First-principles data

* In_2 cluster on β-Si3N4(10-10) with 4.5 NH2 and 4.5 NH groups per nm², unreacted adsorbed state: PBEsol (remark: the same calculation in r2SCAN+rVV10 missed its lab check; may include a change of the surface itself) energy of the heaped or upright form less the flat-lying form 0.22 eV